First-principles data

Crystal & Space group & Case & Theory & Calculated band gap Eg [eV] \\
\hline
AgCsO2 & Cmcm, orthorhombic & - & HSE06 hybrid DFT & 2.8 \\
Al2BaO6Zr & P4/mmm, tetragonal & at p = 20 GPa & DFT-LDA & 1.8 \\
AlNaSe4Zn2 & Aem2, orthorhombic & - & HSE06 hybrid DFT & 2.2 \\
AuCClSe & Cmcm, orthorhombic & under biaxial strain of -0.5% in the (010) plane & r2SCAN0 & 3.8 \\